Simulation summary

formula; space group; functional; lattice parameter a [angstrom]; c [angstrom]; crystal density [g/cc]; nearest-neighbor distance averaged over all atoms [angstrom]; experiment
quartz-type BPO4; P3121; DFT (LDA); 4.437; 9.884; 3.127; 1.466; a = 4.47, c = 9.93 Å (low-quartz, prepared under high pressure), density 3.05 g/cm³ (quartz type, sink-float)